* Ca₂Ir₃Si in R3̄m, no. 166: HSE single-crystal elastic constant C33 257.8 GPa, single-crystal elastic constant C44 45.16 GPa, Voigt-Reuss-Hill Poisson ratio ν_VRH 0.316, v_L (polycrystal) 4.749 km/s, transverse wave speed c_T in a polycrystalline solid 2.464 km/s, θ_D^el 318.6 K
* Al2PSb in Pmn21: WC (remark: doubtful: it includes the strain energy of another functional's geometry) enthalpy of formation -0.3 eV/atom
* Ru₂GeZn in P4/mmm, no. 123: GGA-PBEsol single-crystal elastic constant C13 163.2 GPa, single-crystal elastic constant C33 300.4 GPa, single-crystal elastic constant C44 110.3 GPa, orientationally averaged unscreened plasma frequency 6.859 eV, unscreened plasma energy in the basal plane 6.970 eV, unscreened plasma frequency along c 6.630 eV
* Ni₄AuSn₃ in P4/mmm, no. 123: GGA-PBEsol cell volume per atom 15 A^3/atom